amorphous InGaZnO4 of low density (4.75 g/cm³), H atom (of a hydroxyl; nearest O at 0.975 and 1.99 Å; its O has Zn at 2.11 Å (which has 4 O), In at 2.24 Å (5 O), Zn at 2.25 Å (4 O)) at interstitial H (charge +1; as a hydroxyl; nearest metals Zn at 2.4 Å, Zn at 2.4 Å, Ga at 2.7 Å, In at 2.9 Å and Zn at 3.4 Å) / LAK on r2SCAN geometries (remark: such values missed their lab check, which had only other elements; a learned potential made the glass) / electric quadrupole coupling constant C_Q of the ²H nucleus: 0.270 MHz / asymmetry parameter of the nuclear quadrupole interaction: 0.06